Simulation summary

According to TM, neutral Ca on the Ba site in Ba4CaF10 (space group I4/m, tetragonal) (30 atoms per supercell) has a calculated widest band gap in the vicinity of the Fermi level of 6.118 eV and a calculated E_LUMO − E_HOMO of 6.118 eV. At the PBEsol level, the Cu6MgZn6 (10-11) surface (space group P6/mmm, hexagonal) (t_film = 7.6 Å) shows an electron work function of 4.48 eV.